First-principles data

Q: What does DD-r²SCAN give for a substitutional Al impurity at the Y site paired with a native O interstitial in C-type Y₂O₃ (ground-state configuration in each charge state) (remark: not checked against measurements)?
A: The trace of the relaxation volume tensor for q = +2, EF at the VBM is -4.1 Å³, the trace of the relaxation volume tensor for q = +2, EF at the CBM is 5.2 Å³, the min. slope of formation energy vs. (001) biaxial tensile strain across orientational variants of the defect, q = +2, EF = VBM is -40 meV/%, the largest (most positive) strain derivative of the formation energy among defect orientations, (001) biaxial tension, charge state +2, Fermi level at the valence band maximum is 184 meV/%, the strain derivative of the defect formation energy for uniaxial stress along [110] (tensile strain positive), charge state +2, EF at the VBM, minimum over defect orientations is -40 meV/% and the formation energy change per unit tensile strain under [110] uniaxial stress, highest value over orientations, q = +2, EF at the valence band maximum is 103 meV/%.

Task: estimate the harmonic transition-state theory on RPBE//rev-vdW-DF2 result for the surface reaction Al(N(CH₃)₂)2(Me-amd)(ads) → Al(N(CH₃)₂)2(ads) + Me-amd(ads) on RuAl(110) with Al/Ru termination (Me-amd: N,N'-dimethylacetamidinate) (remark: the reactant is unbound in this method, so this means little).
Answer: log10(kf/s⁻¹) at 200 °C 12.9, log10(kf/s⁻¹) at 300 °C 13.0 and log10(kf/s⁻¹) at 400 °C 13.1

Q: What does r²SCAN+rVV10//rev-vdW-DF2 give for the loss of one Br atom from adsorbed SiH₃Br to the Mo(110) surface, leaving SiH₃* and Br* (remark: the same calculation in rev-vdW-DF2 missed its lab check; the path may rise further; it probably has a faster way to split; only an estimate, as no saddle converged)?
A: The activation barrier relative to the adsorbed reactant is 0.16 eV and the transition-state level on the energy profile, with the gas-phase reactant as zero is -2.71 eV.

Task: estimate the transition-state theory on HSE06-D3(BJ)//r²SCAN+rVV10 with a ωB97M-V cluster correction result for the etch step (*Si)2(*SiCl)SiCl + ClF(g) → (*Si)2SiClF + *SiCl2 (ClF breaking the Si-Si dimer bond) on dimerized Si(100)-(2×1) with one terminal Si-Cl bond per dimer atom (1.18 nm² surface cell) (remark: r2SCAN+rVV10 missed its lab check on barriers; a lower path may exist; for an etchant aimed at that atom, though a free one may go elsewhere).
Answer: log₁₀[r(1 Torr, 25 °C)/s⁻¹] for reaction from the gas phase (r per free site) -7.4, log₁₀[r(1 Torr, 250 °C)/s⁻¹] for reaction from the gas phase (r per free site) -3.2, log₁₀[r(1 Torr, 600 °C)/s⁻¹] for reaction from the gas phase (r per free site) -0.8 and decadic logarithm of the barrier-crossing rate constant in s⁻¹ from the adsorbed state at 25 °C 1.1